DFT results

At the r²SCAN level, interstitial Ti in rhombohedral LaAlO3 [R-3c] (remark: this charge state isn't settled) shows a Bader charge of the Ti atom (defect charge +2) of 1.61 e.
According to r2SCAN+rVV10, interstitial Ti (Ti_i) in α-diarsenic triselenide has a Bader charge of the Ti atom (defect charge +4) of 1.71 e, a Bader charge of the Ti atom (defect charge +3) of 1.60 e, a Bader charge of the Ti atom (defect charge +2) of 1.45 e, a Bader charge of the Ti atom (defect charge 0) of 1.58 e and a Bader charge of the Ti atom (defect charge -2) of 1.56 e.
At the r2SCAN+rVV10 level, a top Ti atom (originally bonded to 5 O) carrying 4 OCH3 (the surface has 4 H on its O atoms) on bare anatase TiO2(101) (1.55 nm² cell) (remark: a state may be metastable) shows a Bader charge of the Ti atom of 2.31 e, a total Bader charge of the ligands of -2.15 e, an outward displacement of the Ti atom of 2.48 Å, a length of the Ti atom's shortest bond to the surface of 2.19 Å and a number of the Ti atom's remaining bonds to the surface of 2.
At the r²SCAN level, interstitial Ti (Ti_i) in wurtzite gallium mononitride [P63mc] shows a Bader charge of the Ti atom (defect charge +4) of 1.90 e, a Bader charge of the Ti atom (defect charge +3) of 1.67 e and a Bader charge of the Ti atom (defect charge +2) of 1.38 e.